{"formula": "orthorhombic Ni5CoPd3Pt", "sg": "Pmm2", "xc": "MACE-MPA-0 (machine-learned potential)", "Voigt–Reuss–Hill shear modulus [GPa]": 79.08, "Hill-averaged Young's modulus [GPa]": 208.5, "Voigt-Reuss-Hill Poisson ratio ν_VRH": 0.318, "vL (polycrystal) [km s⁻¹]": 5.149, "speed of sound (shear waves, polycrystal) [km s⁻¹]": 2.658, "Debye temperature from elastic constants [K]": 378.2}
{"formula": "orthorhombic Ga5Sb2AsS3", "sg": "Pmm2", "xc": "PBEsol", "Voigt–Reuss–Hill shear modulus [GPa]": 21.02, "Hill-averaged Young's modulus [GPa]": 53.24, "Voigt-Reuss-Hill Poisson ratio ν_VRH": 0.266, "vL (polycrystal) [km s⁻¹]": 3.821, "speed of sound (shear waves, polycrystal) [km s⁻¹]": 2.157}
{"formula": "tetragonal Ba2ZrSnO6", "sg": "P4/mmm", "xc": "PBEsol", "Voigt–Reuss–Hill shear modulus [GPa]": 96.77, "Hill-averaged Young's modulus [GPa]": 241.0, "elastic constant C11 [GPa]": 302.4, "elastic constant C12 [GPa]": 82.67, "elastic constant C13 [GPa]": 85.37}
{"formula": "SnSe2", "sg": "R-3m", "xc": "r2SCAN+D3(BJ)", "Voigt–Reuss–Hill shear modulus [GPa]": 18.43, "Hill-averaged Young's modulus [GPa]": 46.11, "elastic constant C11 [GPa]": 111.1, "elastic constant C12 [GPa]": 27.24, "elastic constant C13 [GPa]": 10.85}
{"formula": "CdIn2Se4", "sg": "P-42m", "case": "on the lattice of MgIn2Se4", "xc": "PET-OMat-S (machine-learned potential)", "Voigt–Reuss–Hill shear modulus [GPa]": 14.59, "Hill-averaged Young's modulus [GPa]": 37.97, "elastic constant C11 [GPa]": 44.74, "elastic constant C12 [GPa]": 30.46, "elastic constant C13 [GPa]": 24.43, "elastic constant C33 [GPa]": 40.11}
{"formula": "tetragonal V3Ni4", "sg": "I4/mmm", "xc": "MACE-MPA-0 (machine-learned potential)", "Voigt–Reuss–Hill shear modulus [GPa]": 36.79, "Hill-averaged Young's modulus [GPa]": 103.5, "elastic constant C11 [GPa]": 206.0, "elastic constant C12 [GPa]": 205.0, "elastic constant C13 [GPa]": 145.5, "elastic constant C33 [GPa]": 274.9}
{"formula": "cubic Pb2NbIrO6", "sg": "Fm-3m", "xc": "BLYP", "Voigt–Reuss–Hill shear modulus [GPa]": 46.64, "Hill-averaged Young's modulus [GPa]": 127.8, "elastic constant C11 [GPa]": 271.0, "elastic constant C12 [GPa]": 111.3, "elastic constant C44 [GPa]": 32.03}
{"formula": "cubic Mg6TiS8", "sg": "Fm-3m", "xc": "SevenNet-l3i5 (machine-learned potential)", "Voigt–Reuss–Hill shear modulus [GPa]": 33.42, "Hill-averaged Young's modulus [GPa]": 85.05, "elastic constant C11 [GPa]": 102.3, "elastic constant C12 [GPa]": 42.22, "elastic constant C44 [GPa]": 35.87, "Voigt-Reuss-Hill Poisson ratio ν_VRH": 0.272}
{"formula": "TlRbLa2O4", "sg": "P-6m2", "xc": "PBEsol", "Voigt–Reuss–Hill shear modulus [GPa]": 28.38, "Hill-averaged Young's modulus [GPa]": 75.63, "elastic constant C11 [GPa]": 152.3, "elastic constant C12 [GPa]": 71.55, "elastic constant C13 [GPa]": 38.87}
{"formula": "monoclinic Au2HgSiSSe3", "sg": "Cm", "xc": "PET-MAD-S 1.6 (machine-learned potential)", "Voigt–Reuss–Hill shear modulus [GPa]": 10.76, "Hill-averaged Young's modulus [GPa]": 27.92, "Voigt-Reuss-Hill Poisson ratio ν_VRH": 0.298, "vL (polycrystal) [km s⁻¹]": 2.243, "speed of sound (shear waves, polycrystal) [km s⁻¹]": 1.204, "Debye temperature from elastic constants [K]": 137.0}
{"formula": "tetragonal Sr3ScPt4", "sg": "P4/mmm", "xc": "PBEsol", "Voigt–Reuss–Hill shear modulus [GPa]": 31.16, "Hill-averaged Young's modulus [GPa]": 82.22, "elastic constant C11 [GPa]": 111.5, "elastic constant C12 [GPa]": 55.15, "elastic constant C13 [GPa]": 55.25, "elastic constant C33 [GPa]": 129.2}
{"formula": "Mg2InSbO6", "sg": "R3", "xc": "optPBE-vdW", "Voigt–Reuss–Hill shear modulus [GPa]": 78.01, "Hill-averaged Young's modulus [GPa]": 198.9, "elastic constant C11 [GPa]": 265.4, "elastic constant C12 [GPa]": 107.2, "elastic constant C13 [GPa]": 86.44}